Simulation summary

Yttrium replacing titanium (YTi) in rutile TiO₂ (net spin moment: 1 μB for charge 0, 0 μB for charge -1) was studied in DD-r²SCAN + one-dimensional multiphonon theory with HSE06 coupling (remark: depends on the cell's size; the host also self-traps holes; from an extrapolated curve; other routes probably dominate; such values missed their lab check badly, and real capture can be far faster), where its direct non-radiative multiphonon capture cross-section for holes at 300 K, defect initially in charge state -1 equals 1e-15 cm².